Computed values

Compound	Symmetry	Method	Volumetric mass density [g cm⁻³]	Energy relative to competing phases [meV/atom]
Zr₇W(P₂O₇)₈	P1̄, No. 2	PBE0	3.08	8